{"formula": "Ti₆RhTe₂ (titanium rhodium telluride)", "sg": "P-62m", "xc": "r2SCAN meta-GGA", "ε_2 at 0.5 eV excluding the intraband (Drude) term": 57, "ε_2 at 0.75 eV excluding the intraband (Drude) term": 45, "ε_2 at 1 eV excluding the intraband (Drude) term": 44, "ε_2 at 1.25 eV excluding the intraband (Drude) term": 39, "ε_2 at 1.5 eV excluding the intraband (Drude) term": 29, "ε_2 at 2 eV excluding the intraband (Drude) term": 23}
{"formula": "HfMnZn₁₁ intermetallic", "sg": "C2/m", "xc": "r2SCAN meta-GGA", "largest local spin moment inside an integration sphere [μ_B]": 3.50}